According to MACE-MPA-0 (machine-learned potential), As2BaLiSc (I-4m2) has a lowest optical-branch frequency at the BZ center (negative for an imaginary mode) of 57.16 cm⁻¹.
At the PET-OMat-S (machine-learned potential) level, TiCuAg (I4mm) shows a lowest optical-branch frequency at the BZ center (negative for an imaginary mode) of 160.0 cm⁻¹.